First-principles data

Crystal, Symmetry, Case, Functional, Remark, Result
rhombohedral Sr2BiSbO6, R-3, at p = 2 GPa, CHGNet 0.3.0 (machine-learned potential), -, volume per atom 15.0 Å³ per atom
MgCu2SiS2Se2, Fmm2, -, r2SCAN, -, volume per atom 20.1 Å³ per atom
orthorhombic YSc6GaN8, Cmmm, -, SCAN0, -, theoretical lowest direct bandgap 2.245 eV
rhombohedral MgGa2HfO6, R3, -1.2% uniaxial deformation along [11-20], r2SCAN, without LO-TO splitting, highest phonon wavenumber at q = 0 (without LO–TO splitting) 695 cm-1
Fr2CdTe2, Ibam, -, HSE06, -, theoretical electronic band gap 2.37 eV
BaWF6, Fm-3m, -2% uniaxial strain along [001], optB88-vdW, -, theoretical electronic band gap 0.00 eV
orthorhombic ScBiAs2O8, Pnc2, -, PBEsol, -, static εr 26.5
rhombohedral V2MoN3, R32, -, RPA@r2SCAN, -, ΔHf -0.92 eV atom⁻¹